Calculated properties

iridium ditelluride(010) (C2/m, No. 12), 8.0-Å-thick slab by DFT-PBEsol → average distance from each atom to its closest neighbor 2.558 Å, separation of the film's two opposite outermost atomic planes 6.263 Å, shortest interatomic distance d<sub>min</sub> 2.498 Å
NbWMo(010) (Fmm2, No. 42), 9.1-Å-thick slab by DFT-PBE → average distance from each atom to its closest neighbor 2.724 Å, separation of the film's two opposite outermost atomic planes 6.868 Å, shortest interatomic distance d<sub>min</sub> 2.692 Å
titanium monosilicide, (010) slab, thickness ≈ 8 Å, Hf substituted for the outermost Ti by DFT-PBEsol → average distance from each atom to its closest neighbor 2.624 Å, geometric thickness (center to center of the outermost atoms) 6.765 Å, separation between a replacement atom and the closest atom in the rest of the thin film 2.631 Å
Pb4TeSSe2(1 0 0) slab (I4/mmm, #139), thickness t = 6.2 Å by DFT-PBEsol → average distance from each atom to its closest neighbor 2.799 Å, separation of the film's two opposite outermost atomic planes 3.595 Å, shortest interatomic distance d<sub>min</sub> 2.664 Å
calcium digermanide(11-20) (P-3m1, No. 164), 14.2-Å-thick slab by DFT-PBE → average distance from each atom to its closest neighbor 2.721 Å, separation of the film's two opposite outermost atomic planes 12.69 Å, shortest interatomic distance d<sub>min</sub> 2.508 Å
AlB<sub>2</sub>N<sub>3</sub>(100) (Imm2, No. 44), 8.2-Å-thick slab by DFT-PBE → average distance from each atom to its closest neighbor 1.586 Å, separation of the film's two opposite outermost atomic planes 6.945 Å, shortest interatomic distance d<sub>min</sub> 1.465 Å
MoSnSi(0001) (P3<sub>2</sub>12, No. 153), 11.7-Å-thick slab by DFT-PBEsol → average distance from each atom to its closest neighbor 2.583 Å, separation of the film's two opposite outermost atomic planes 9.984 Å, shortest interatomic distance d<sub>min</sub> 2.452 Å
ordered Bi<sub>2</sub>S<sub>1.5</sub>Te<sub>1.5</sub>(010) (Cm, No. 8), 8.4-Å-thick slab by DFT-PBEsol → average distance from each atom to its closest neighbor 2.702 Å, separation of the film's two opposite outermost atomic planes 9.364 Å, shortest interatomic distance d<sub>min</sub> 2.525 Å
SnPb<sub>2</sub>SiCGe<sub>3</sub>(010) (Amm2, No. 38), 20.7-Å-thick slab by DFT-PBEsol → average distance from each atom to its closest neighbor 2.353 Å, separation of the film's two opposite outermost atomic planes 21.47 Å, shortest interatomic distance d<sub>min</sub> 2.251 Å
RuCS(100) (Pmn2<sub>1</sub>, No. 31), 7.1-Å-thick slab by DFT-PBE → average distance from each atom to its closest neighbor 1.859 Å, separation of the film's two opposite outermost atomic planes 6.515 Å, shortest interatomic distance d<sub>min</sub> 1.743 Å
Ta<sub>2</sub>NbSi<sub>6</sub>(001) (C222, No. 21), 6.6-Å-thick slab by DFT-PBE → average distance from each atom to its closest neighbor 2.615 Å, separation of the film's two opposite outermost atomic planes 4.562 Å, shortest interatomic distance d<sub>min</sub> 2.560 Å
silver(I) iodide(110) (Fm-3m, No. 225), 12.7-Å-thick slab by DFT-PBEsol → average distance from each atom to its closest neighbor 2.877 Å, separation of the film's two opposite outermost atomic planes 10.78 Å, shortest interatomic distance d<sub>min</sub> 2.815 Å